Calculated properties

Crystal & Symmetry & Case & Method & Result \\
\hline
Ge$_{3}$Hf$_{3}$N$_{8}$ & Pm, #6 & - & DFT (r2SCAN) & effective mass of electrons 0.29 m_0 \\
willemite-II trisilicon tetranitride & I-43d, #220 & +3% axial strain along [001] at fixed cross-section & DFT (PBE) & E(ε) − E(0) 9.773 meV/atom; stress along the uniaxial loading direction (positive for tension) 10.83 GPa \\